DFT results

We ran PET-OMat-S (machine-learned potential) on FeGaO6Sb2 (R3) (-3% (0001) biaxial strain) and found that its ΔE vs. the undeformed cell is 18.86 meV per atom and its direction-averaged in-plane stress σ_ip (positive for tension) is -8.041 GPa.
We ran RPBE on In4SbAs3 (P-43m) (+3% biaxial strain in the (001) plane) and found that its ΔE vs. the undeformed cell is 10.22 meV per atom and its direction-averaged in-plane stress σ_ip (positive for tension) is 1.668 GPa.